Computed values

Calculations on a (110)-oriented surface of lithium tetrafluoroantimonate(III) (LiSbF₄) (No. 198) (F-terminated, with Li beneath, from the bulk band edges) with DFT-HSE06 yield an IP of 8.73 eV.
With DFT-HSE06, we obtain for a (001)-oriented surface of ordered ZnSe₀.₂S₀.₈ (No. 119) (terminated by a half-occupied layer of Zn, with S, Zn, S, Zn and Se beneath, from the bulk band edges) an IP of 6.08 eV.
With DFT-r2SCAN, we obtain for neutral Va_Zn in NZn₃Zr₃ (No. 227) (32e site (0.21, 0.21, 0.21), under Zn-rich conditions) an unrelaxed formation energy E_f of 2.28 eV.
With DFT-r2SCAN, we obtain for a random mixed crystal of TiₓHf₁₋ₓB₂ (x = 0.5) (No. 191) a formation enthalpy of -1.07 eV atom⁻¹.
Calculations on vanadium at the Zr position in Nb₂O₈ZnZr (No. 3) with r2SCAN with HSE06 band edges (remark: further charges may be stable) yield a number of unpaired electrons per defect of charge +1 of 0.00, a number of unpaired electrons per defect of charge 0 of 1, a number of unpaired electrons per defect of charge -1 of 2 and a number of unpaired electrons per defect of charge -2 of 3.
Calculations on a (110)-oriented surface of pyroxene Ge₂NaO₆V (GeO-terminated, with O beneath) with r2SCAN+U yield an E_CBM − ESS (lowest unoccupied surface state) of 0.83 eV and a mean in-plane tensile surface stress of 1.4 N/m.
With DFT-HSE06, we obtain for a (001)-oriented surface of tetragonal hafnium(IV) oxide (O-terminated, with Hf beneath, from the bulk band edges) an IP of 9.03 eV.
Calculations on the (111) surface of Co2TiGe (Fm-3m) (ending in Co over Ge) with DFT-r2SCAN yield a vacuum work function of 3.77 eV.
With r2SCAN+rVV10 with HSE06 band edges, we obtain for Hᵢ in HgMgP₄Sn₂ (No. 82) (under the most favorable growth conditions for the defect) a formation energy (EF = Eg/2) of 1.17 eV.
With r2SCAN+U, we obtain for a (001)-oriented surface of scheelite-type yttrium chromate(V) (terminated by 2 O, with YCr beneath) an outward relaxation of surface O atoms relative to the slab center of 0.02 angstrom.
With DFT-r2SCAN, we obtain for a (101̄0)-oriented surface of HfTe (No. 187) (Te-terminated, with Hf beneath) a vacuum work function of 4.37 eV.
With r2SCAN+rVV10, we obtain for a (013)-oriented surface of F₆In₂Si (No. 69) (In-terminated, with F, F and SiF₂ beneath, from the bulk band edges) an IP of 5.64 eV.
Calculations on Brᵢ in BrO₄Y₃ (No. 63) with r2SCAN with HSE06 band edges yield a number of unpaired electrons per defect of charge +1 of 0.00, a number of unpaired electrons per defect of charge 0 of 1 and a number of unpaired electrons per defect of charge -1 of 0.00.
Calculations on the (01-1) surface of La5Gd3O12 (P1) (ending in O over La2GdO3, from the bulk band edges) with DFT-r2SCAN yield an IP of 4.67 eV.
Calculations on GaO₃Sc (No. 15) with DFT-r2SCAN yield a dNN(Ga–O) of 1.82 angstrom and a dNN(Sc–O) of 2.03 angstrom.
Calculations on a random mixed crystal of AlₓV₁₋ₓSb (x = 0.933) (No. 216) with r2SCAN+rVV10 yield an average magnitude of the local V spin moment (atomic spheres) of 2.08 μ_B.
With DFT-r2SCAN, we obtain for a (010)-oriented surface of titanium(IV) carbonate (Ti(CO₃)₂) (No. 14) (terminated by 2 O, with C beneath, from the bulk band edges) an IP of 8.71 eV.
With DFT-r2SCAN, we obtain for a (001)-oriented surface of Hf₂InPd₂Sb (No. 122) (terminated by a half-occupied layer of Pd, with Hf₂InSb beneath) an outward relaxation of surface Pd atoms relative to the slab center of -0.27 angstrom.
Calculations on F_Se in AlSe₃Si (No. 162) with r2SCAN+rVV10 with HSE06 band edges (remark: further charges may be stable) yield a (1-/1+) thermodynamic transition level above the valence band edge of 1.34 eV and a (1-/1+) thermodynamic transition level below the conduction band edge of 1.17 eV.
Calculations on a (101̄0)-oriented surface of BaNi₉P₅ (No. 194) (terminated by a half-occupied layer of Ba, with 2 Ni beneath) with DFT-r2SCAN yield a mean in-plane tensile surface stress of 1.7 N/m.
With DFT-r2SCAN, we obtain for a (001)-oriented surface of B₂Ni₂Sr (No. 63) (terminated by a half-occupied layer of Sr, with B beneath) an outward relaxation of surface Sr atoms relative to the slab center of -0.19 angstrom.
With DFT-HSE06, we obtain for the (P_Ge–Fᵢ) defect complex in zinc-blende Si₀.₅Ge₀.₅ (ordered alloy) (remark: shallow levels aren't counted) a q (only stable state) of 0 e.
With DFT-r2SCAN, we obtain for a (011)-oriented surface of B₁₃C₂Li (No. 74) (Li-terminated, with 2 B beneath) a surface energy σ of 3.29 J m⁻².
With DFT-r2SCAN, we obtain for a (101̄0)-oriented surface of AlB2-type scandium diboride (B-terminated, with B beneath) a vacuum work function of 4.82 eV. As measured, ScB2 (P6/mmm) has a work function of 2.9 eV (Richardson constant 4.6, thermionic emission).
Calculations on Pdᵢ in BaPdS₂ (No. 63) (under the most favorable growth conditions for the defect) with r2SCAN+rVV10 with HSE06 band edges (remark: further charges may be stable) yield a formation energy (EF = Eg/2) of 0.86 eV.
With DFT-r2SCAN, we obtain for a random mixed crystal of YₓRu₁₋ₓN (x = 0.967) (No. 225) a formation enthalpy of -1.87 eV atom⁻¹.
Calculations on Va_N in C₁₀H₁₂CdN₄O₄ (No. 2) (Wyckoff position 2i (0.23, 0.12, 0.24), chemical potentials set by the decomposition products) with r2SCAN+rVV10 with HSE06 band edges yield an energy of formation for net charge +1 with the electron chemical potential at the VBM of 1.98 eV, an energy of formation for net charge 0 with the electron chemical potential at the VBM of 2.37 eV and an energy of formation for net charge -1 with the electron chemical potential at the VBM of 4.88 eV.
With PBE0, we obtain for the (Ta_Hf–Va_Hf) defect complex in ordered Hf₀.₅Zr₀.₅O₂ (No. 7) (ordered alloy) (remark: Ta_Hf–v_Hf(-4) may not be converged) a (4-/3-) thermodynamic transition level above the valence band edge of 5.68 eV.
Calculations on Va_Ge in stannite CdCu₂GeTe₄ (under the most favorable growth conditions for the defect) with r2SCAN+rVV10 with HSE06 band edges (remark: further charges may be stable) yield an energy of formation for net charge +2 with the electron chemical potential at the VBM of 2.05 eV, an energy of formation for net charge +1 with the electron chemical potential at the VBM of 2.43 eV, an energy of formation for net charge 0 with the electron chemical potential at the VBM of 2.82 eV, an energy of formation for net charge -1 with the electron chemical potential at the VBM of 2.88 eV, an energy of formation for net charge -2 with the electron chemical potential at the VBM of 3.08 eV and an energy of formation for net charge -3 with the electron chemical potential at the VBM of 3.72 eV.
With r2SCAN with HSE06 band edges, we obtain for Va_N in β-strontium carbodiimide a number of unpaired electrons per defect of charge +1 of 0.00, a number of unpaired electrons per defect of charge 0 of 1 and a number of unpaired electrons per defect of charge -1 of 2.
With DFT-r2SCAN, we obtain for a (213̄4)-oriented surface of BiLa₃O₆ (No. 148) (LaO₂-terminated, with La beneath) a surface energy σ of 0.75 J m⁻².
Calculations on Ge and Th on each other's sites in ThGe2 (Cmcm) (charge: 0) with DFT-r2SCAN yield a swap energy ΔE_swap for two nearby atoms of 2.94 eV.